First-principles data

compound, theory, shortest bond from adsorbate C to surface Cu [Å], C-H bond length within the adsorbate [Å], longest C-C bond length within the adsorbate [Å], longest C-O bond length within the adsorbate [Å]
CHC(O)CO/Cu(111), rev-vdW-DF2, 1.99, 1.11, 1.61, 1.21